First-principles data

| compound | symmetry | functional | result |
|---|---|---|---|
| NaCa2MnCl8 | P2/m | r2SCAN+U+rVV10 | electric field gradient Vzz at Na 0.80 ×10²¹ V/m²; sodium electric field gradient (EFG) asymmetry parameter 0.57; absolute value of the nuclear quadrupole coupling constant of sodium 2.00 MHz; highest pure quadrupole resonance frequency of sodium 1.05 MHz; electric field gradient Vzz at Ca 2.54 ×10²¹ V/m²; calcium electric field gradient (EFG) asymmetry parameter 0.30 |
| FeTeS | Pmn21 | DFT (r2SCAN) | hole effective mass along the b axis 0.76 m_0; hole effective mass along the a axis 0.77 m_0; hole effective mass along [001] 1.1 m_0 |
| ZnBeSe2 | R3m | r2SCAN with spin–orbit coupling | hole-band spin splitting 0.00 meV; energy separation of the spin-split conduction bands 0.00 meV; conduction band spin splitting parameter αc 0.06 eV Å |
| SrSnSi | C2/m | DFT (r2SCAN) | C46 2.5 GPa |
| C4H16Mo4N2O14 | P-1 | r2SCAN+U+rVV10 | minimum hydrogen–oxygen bond distance d_min 0.98 angstrom; minimum nitrogen–hydrogen bond distance d_min 1.03 angstrom; minimum hydrogen–carbon bond distance d_min 1.09 angstrom; minimum molybdenum–oxygen bond distance d_min 1.69 angstrom |
| brownmillerite-type Sr2MnAlO5 | - | r2SCAN+U | volume dependence of the magnetic moment, ∂ln m/∂ln V 0.21; bulk modulus −V(∂P/∂V) 129 GPa |
| CsNa2Ca2F7 | I4/mmm | DFT (r2SCAN) | hole effective mass in the ab plane 3.5 m_0 |
| Fe2CoAl | Pmmm | DFT (r2SCAN) | volume 11.8 Å³ per atom |
| Zr9C4O2 | P-3c1 | DFT (r2SCAN) | ⟨q_Bader⟩(Zr) 1.33 e; ⟨q_Bader⟩(C) -2.24 e; ⟨q_Bader⟩(O) -1.50 e |
| Nb3V2Rh | Cmmm | DFT (r2SCAN) | unscreened Drude plasma frequency ħω_p 4.05 eV; unscreened plasma energy (minimum over polarisation directions) 3.42 eV; lowest bulk plasmon energy 10.73 eV; localised surface plasmon Q factor (−ε1/ε2) for 633 nm light 0.25; total solar absorptance of an opaque surface 33 %; fraction of daylight transmitted by a 10-nm-thick film 16 % |
| Hf4AlAsN2 | P-6m2 | DFT (r2SCAN) | formation energy from the elements -1.26 eV atom⁻¹ |
| Cu2Cr3AsS8 | R-3m | DFT (r2SCAN) | absolute value of the nuclear quadrupole coupling constant of chromium 4.11 MHz; highest pure quadrupole resonance frequency of chromium 2.09 MHz; electric field gradient Vzz at As -1.47 ×10²¹ V/m²; arsenic electric field gradient (EFG) asymmetry parameter 0.00; absolute value of the nuclear quadrupole coupling constant of arsenic 11.1 MHz; highest pure quadrupole resonance frequency of arsenic 5.54 MHz |
| SrMg4Ni | Pmma | DFT (r2SCAN) | minimum magnesium–nickel bond distance d_min 2.62 angstrom; minimum strontium–nickel bond distance d_min 3.15 angstrom |
| Mg5ZnSn4 | P4/mmm | DFT (r2SCAN) | spectral width of the indefinite-permittivity range 0.00 eV; ⟨ε2^inter⟩ (800–2500 nm) 21 |
| RhBiSb | P21/c | DFT (r2SCAN) | average Bader volume of Rh 19.4 Å3; average Bader volume of Bi 26.5 Å3; average Bader volume of Sb 24.6 Å3 |
| AmS2I2 | P-1 | r2SCAN+rVV10 | formation energy from the elements -1.01 eV atom⁻¹ |
| Sr3NiIrO6 | R-3c | r2SCAN+U shifted to the HSE06 gap | ordinary index no at 589 nm (E ⊥ c) 1.53; real part of the refractive index for E ∥ c at 589 nm 0.42 |
| tantalum oxyphosphate | Pnma | GW (G₀W₀@r2SCAN) | calculated energy gap 5.42 eV |
| CuAuSn2Se4 | Fmm2 | r2SCAN+rVV10 | Cu 3d electron count per atom (filled states) 9.7; normalized first moment of the occupied Cu 3d projected density of states about EF -2.33 eV; Au 5d electron count per atom (filled states) 9.6; normalized first moment of the occupied Au 5d projected density of states about EF -3.70 eV; Sn 5s electron count per atom (filled states) 1.7; normalized first moment of the occupied Sn 5s projected density of states about EF -6.52 eV |
| CaY2Mg3 | P4/mmm | DFT (r2SCAN) | B0 37 GPa |
| Ti4Co2Ni3 | C2/m | DFT (r2SCAN) | C11 242 GPa; C12 123 GPa; C13 120 GPa; C22 194 GPa; C23 138 GPa; C33 255 GPa |
| apatite-type Eu5(PO4)3Cl | - | DFT (r2SCAN) | minimum phosphorus–oxygen bond distance d_min 1.54 angstrom; minimum europium–oxygen bond distance d_min 2.43 angstrom; minimum europium–chlorine bond distance d_min 3.05 angstrom |
| PdSn6Bi2 | P-62m | r2SCAN+rVV10 | calculated energy gap 0.00 eV |
| V12Rh3Ir | Pmmm | DFT (r2SCAN) | formation energy from the elements -0.41 eV atom⁻¹ |